{"compound": "BeH(BH4)", "space_group": "I212121", "method": "DFT-r2SCAN", "volume [A^3/atom]": 8.7}